First-principles data

| crystal | system | theory | remark | reaction energy relative to the separated reactants [eV] |
|---|---|---|---|---|
| bare TaC(100) | etch step SF6(g) → 2 F (each on 1 Ta) + SF4 (on 1 Ta), where the SF4 is held only through its F, with no bond from its S to the surface (SF6 breaking its S-F bond), 1.29 nm² cell | rev-vdW-DF2//r2SCAN+rVV10 | not checked against measurements | -5.58 |